A Zn atom (neighbours O at 1.87, 1.89, 2.09 and 2.12 Å; nearest metal In at 2.93 Å; 2.89 Å from the defect) at interstitial H (charge +1; as a hydroxyl; nearest metals In at 2.8 Å, Zn at 2.9 Å, In at 3.0 Å, Zn at 3.0 Å and In at 3.1 Å) in amorphous InGaZnO4 of low density (5.24 g/cm³) was studied in HSE06 ΔSCF on r2SCAN geometries (remark: not checked against measurements; a learned potential made the glass; includes a lasting rearrangement of the glass; without the cell's charged background, about 0.2 eV higher per unit of positive charge), where its E_B(Zn 2p) − ⟨E_B(Zn 2p, defect-free film)⟩ equals 0.12 eV.